Measurements on K2Ca(CO3)2 (R-3m) find a = 5.38, c = 18.12 Å (bütschliite). Within r²SCAN0, K₂Ca(CO₃)₂ in R3̄m, #166 is found to have a lattice constant a of 5.352 Å and a lattice constant c of 18.009 Å.